{"formula": "Co(iPr-dad)2 adsorbed on Co/Si-terminated CoSi(100) precovered with 3.8 I per nm²", "case": "1.56 nm² cell, iPr-dad: 1,4-diisopropyl-1,4-diazabutadiene", "xc": "optB88-vdW//rev-vdW-DF2", "remark": "the same calculation in rev-vdW-DF2 missed its lab check on clean surfaces; the search may have missed a lower arrangement of the layer", "Ead (negative = bound) [eV]": -2.69}
{"formula": "N2 on the GaN(0001) surface with 3/4 ML NH2 and 1/4 ML NH3 on the top Ga atoms", "case": "coverage 0.95 per nm², intact", "xc": "HSE06-D3//r2SCAN+rVV10", "remark": "not checked against measurements; the slab has an unscreened polarization field", "energy of adsorption, negative when adsorption is favorable [eV]": -0.11}
{"formula": "SiH2I2 adsorbed on Si-terminated PtSi(011) (axes b < a < c) precovered with 4.4 PF3 per nm²", "case": "1.58 nm² cell", "xc": "optB88-vdW//rev-vdW-DF2", "remark": "the same calculation in rev-vdW-DF2 missed its lab check on clean surfaces; the layer has a lower arrangement that the search missed; the search may have missed a lower arrangement of the layer", "Ead (negative = bound) [eV]": -0.72}
{"formula": "CH3-precovered (7.4 nm⁻²), Si-terminated Mo3Si(110) with adsorbed SiH3CH3", "case": "1.35 nm² cell", "xc": "r2SCAN+rVV10//rev-vdW-DF2", "remark": "the same calculation in rev-vdW-DF2 missed its lab check on clean surfaces; the layer rearranges into a higher form than its reference, and a lower one may exist; the layer has a lower arrangement that the search missed", "Ead (negative = bound) [eV]": -0.47, "ΔE_ads relative to the clean surface (positive = weaker adsorption) [eV]": 1.08}